Simulation summary

Q: What does transition-state theory on r²SCAN+rVV10 give for the reaction Ru(PhEt)(Et-chd) → Ru(PhEt)* + Et-chd (Ru(PhEt)(Et-chd) = (1-ethyl-1,4-cyclohexadiene)(ethylbenzene)ruthenium) at a full inhibitor layer of butylphosphonic acid (bound by BuPO3H2 + OH* → PC4H10O3* + H2O; 3.4 per nm²), less one molecule per cell, on amorphous SiO2 with 4.1 OH per nm² (1.45 nm² cell, gas at 10 Pa) (remark: not checked against measurements; from a constrained structure, not a true saddle; one patch of a glass that a learned potential made; the constraint may raise the top; the slab has a lower form; the true top may be higher; with estimated vibrations)?
A: The log10 of the frequency factor for reaction of the adsorbed molecule in s⁻¹ at 250 °C is 13.1 and the log10 of the forward rate constant from the adsorbed state (s⁻¹) at 250 °C is -17.1.

Q: What does transition-state theory on r²SCAN+rVV10 give for the reaction [C4H9S]* + Mo(CO)6 → [C4H9S]Mo(CO)5* + CO at a full inhibitor layer of butanethiol (bound by BuSH → C4H9S* + ½ H2; 5.9 per nm²), less one molecule per cell, on clean (110) surface of molybdenum (cell footprint 1.54 nm², gas pressure set to 10 Pa) (remark: not checked against measurements; from a constrained structure, not a true saddle; with estimated vibrations)?
A: The log10 of the frequency factor for reaction of the adsorbed molecule in s⁻¹ at 250 °C is 9.0 and the log10 of the forward rate constant from the adsorbed state (s⁻¹) at 250 °C is -13.5.

Q: What does transition-state theory on r²SCAN+rVV10 give for the reaction O-H* + MoCl5 → O-MoCl4* + HCl at a full inhibitor layer of CF3C2H4SH (bound by CF3C2H4SH + OH* → C3H4SF3* + H2O; 2.7 per nm²), less one molecule per cell, on a-Al2O3 (7.2 OH/nm²) (cell footprint 1.11 nm², gas pressure set to 10 Pa) (remark: not checked against measurements; an unconfirmed saddle; one patch of a glass that a learned potential made; the slab has a lower form; with estimated vibrations)?
A: The log10 of the frequency factor for reaction of the adsorbed molecule in s⁻¹ at 400 °C is 13.2 and the log10 of the forward rate constant from the adsorbed state (s⁻¹) at 400 °C is 1.7.

Task: estimate the transition-state theory on r²SCAN+rVV10 result for the reaction GeH4 → GeH3* + H* on Si0.5Ge0.5(100)(2×1) at 1 ML Cl coverage (one Cl on each dimer atom) (cell footprint 1.22 nm², gas pressure set to 10 Pa) (remark: this method missed its lab check on sticking probabilities; one random arrangement of the alloy; with estimated vibrations).
Answer: log10 of the frequency factor for reaction of the adsorbed molecule in s⁻¹ at 250 °C 11.0 and log10 of the forward rate constant from the adsorbed state (s⁻¹) at 250 °C -5.9